Simulation summary

Task: estimate the MACE-MPA-0 (machine-learned potential) result for Sc5AlGaN7 (space group R3m) (-1.5% biaxial strain in the (0001) plane, other dimensions held).
Answer: strain energy 8.539 meV per atom and ⟨σ∥⟩ (tension positive) -8.771 GPa

Q: What does HSE06 give for HfFeAs (space group P-62m) (on the lattice of NbFeAs) (remark: doubtful: it relaxed to a cell whose proportions differ from the given one's by over 8%)?
A: The calculated VBM–CBM gap is 0.00 eV.

Q: What does r2SCAN give for Y3CuS6 (space group P-1) (remark: doubtful: the gap is so narrow that the bands may be inverted)?
A: The conduction-band effective mass is 1.20 m_e.

Q: What does LDA give for CrVZrN3 (space group P3m1) (+0.75% biaxial strain in the (0001) plane)?
A: The strain energy is 1.626 meV per atom and the ⟨σ∥⟩ (tension positive) is 3.544 GPa.